First-principles data

formula & space group & theory & ΔE$_f$ [eV/atom] \\
\hline
RbRhTe3 & P63/mmc & r2SCAN+rVV10 & -0.49 \\
CsPS$_3$ & Cc & r2SCAN+rVV10 & -0.81 \\